| Compound | Space group | System | Theory | Formation energy [eV atom⁻¹] |
|---|---|---|---|---|
| Mg₂CaAs₂ | P3̄m1, No. 164 | - | r2SCAN+rVV10 | -1.1 |
| Mn₄Zr₃Si₄ | Immm, No. 71 | without spin polarization | r²SCAN | -0.5 |
| Co₃FeGe | R3̄m, No. 166 | - | r²SCAN | -0.1 |
| RuCd₃Hg₈Te₁₂ | P1, No. 1 | - | r2SCANh | -0.3 |